According to MACE-MPA-0 (machine-learned potential), Be4 P3 Rb1 [No. 166] has a volume per atom of 16.1 Å³/atom.

According to LDA, Pb3 Se2 Sn3 Te4 [No. 8] has a calculated min. direct gap of 0.213 eV.